Simulation summary

gaseous RuO(OH)2⁺, doublet, cation of: dihydroxooxoruthenium by B2GP-PLYP-D3(BJ)//ωB97X-D3(BJ) (remark: spin-contaminated) → electronic energy difference E(quartet) − E(doublet) 0.03 eV
gaseous Zr(NH2), name: amidozirconium by ωB97M-V//ωB97X-D3(BJ) (remark: a ground state's spin is unsure) → electronic energy difference E(quartet) − E(doublet) 0.29 eV
gaseous RuHCl3⁺, doublet, rearranged, cation of: trichlorohydridoruthenium by ωB97M-V//ωB97X-D3(BJ) (remark: a ground state's spin is unsure) → electronic energy difference E(quartet) − E(doublet) 0.48 eV
gaseous Ni(OH)(acac)⁺, doublet, cation of: (acetylacetonato)(hydroxo)nickel by r²SCAN-D4//ωB97X-D3(BJ) (remark: a ground state's spin is unsure) → electronic energy difference E(quartet) − E(doublet) 0.05 eV
gaseous Zr(OEt), name: ethoxozirconium by ωB97M-V//ωB97X-D3(BJ) → electronic energy difference E(quartet) − E(doublet) 0.40 eV
gaseous FeI(CO)3, name: tricarbonyliodoiron by ωB97M-V//ωB97X-D3(BJ) (remark: a ground state's spin is unsure) → electronic energy difference E(quartet) − E(doublet) -0.02 eV
gaseous MoCp2Cl2⁻, doublet, in loosely held pieces, anion of: dichlorobis(cyclopentadienyl)molybdenum by ωB97M-V//ωB97X-D3(BJ) → electronic energy difference E(quartet) − E(doublet) 0.38 eV
gaseous MoOFCl⁻, doublet, anion of: chlorofluorooxomolybdenum by PBE0-D3(BJ)//ωB97X-D3(BJ) → electronic energy difference E(quartet) − E(doublet) 0.19 eV
gaseous RuCl2(CO)2⁺, doublet, cation of: dicarbonyldichlororuthenium by PBE0-D3(BJ)//ωB97X-D3(BJ) (remark: a ground state's spin is unsure) → electronic energy difference E(quartet) − E(doublet) 0.06 eV
gaseous Ir(OH)2, name: dihydroxoiridium by ωB97M-V//ωB97X-D3(BJ) (remark: a ground state's spin is unsure; spin-contaminated) → electronic energy difference E(quartet) − E(doublet) 0.00 eV
gaseous RuO2F2⁻, doublet, anion of: difluorodioxoruthenium by B2GP-PLYP-D3(BJ)//ωB97X-D3(BJ) → electronic energy difference E(quartet) − E(doublet) 0.29 eV
gaseous TiF2(NH3)⁻, doublet, anion of: amminedifluorotitanium by PBE0-D3(BJ)//ωB97X-D3(BJ) → electronic energy difference E(quartet) − E(doublet) 0.13 eV
gaseous Mo(NtBu)Cl2⁻, doublet, anion of: (tert-butylimido)dichloromolybdenum by PBE0-D3(BJ)//ωB97X-D3(BJ) (remark: a ground state's spin is unsure) → electronic energy difference E(quartet) − E(doublet) -0.05 eV
gaseous IrClBr2⁻, doublet, anion of: dibromochloroiridium by ωB97M-V//ωB97X-D3(BJ) (remark: a ground state's spin is unsure) → electronic energy difference E(quartet) − E(doublet) 0.09 eV
gaseous WOBr2⁻, doublet, anion of: dibromooxotungsten by ωB97M-V//ωB97X-D3(BJ) → electronic energy difference E(quartet) − E(doublet) 0.45 eV
gaseous Rh(NMe2)⁻, doublet, anion of: (dimethylamido)rhodium by ωB97M-V//ωB97X-D3(BJ) (remark: spin-contaminated) → electronic energy difference E(quartet) − E(doublet) 0.16 eV
gaseous Ru(PH3)⁻, doublet, anion of: (phosphine)ruthenium by ωB97M-V//ωB97X-D3(BJ) (remark: a ground state's spin is unsure; spin-contaminated) → electronic energy difference E(quartet) − E(doublet) 0.11 eV
gaseous TiCp(NH2)⁻, doublet, anion of: amido(cyclopentadienyl)titanium by r²SCAN-D4//ωB97X-D3(BJ) (remark: a ground state's spin is unsure; more diffuse functions might bind the anion more; the ion is at best metastable) → electronic energy difference E(quartet) − E(doublet) -0.16 eV
gaseous MoOCl(OH)⁻, doublet, anion of: chloro(hydroxo)oxomolybdenum by B2GP-PLYP-D3(BJ)//ωB97X-D3(BJ) → electronic energy difference E(quartet) − E(doublet) 0.43 eV
gaseous W(PF3)2⁻, doublet, anion of: bis(trifluorophosphine)tungsten by r²SCAN-D4//ωB97X-D3(BJ) → electronic energy difference E(quartet) − E(doublet) 0.23 eV
gaseous MoOCl(OiPr)⁻, doublet, anion of: chloro(isopropoxo)oxomolybdenum by r²SCAN-D4//ωB97X-D3(BJ) → electronic energy difference E(quartet) − E(doublet) 0.15 eV
gaseous IrCl2(OH)⁻, doublet, anion of: dichloro(hydroxo)iridium by B2GP-PLYP-D3(BJ)//ωB97X-D3(BJ) → electronic energy difference E(quartet) − E(doublet) 0.43 eV
gaseous FeCpEt(CO)⁻, doublet, rearranged, anion of: carbonyl(cyclopentadienyl)(ethyl)iron by PBE0-D3(BJ)//ωB97X-D3(BJ) → electronic energy difference E(quartet) − E(doublet) 0.29 eV
gaseous Ru(O)H2⁻, doublet, anion of: dihydridooxoruthenium by ωB97M-V//ωB97X-D3(BJ) → electronic energy difference E(quartet) − E(doublet) 0.42 eV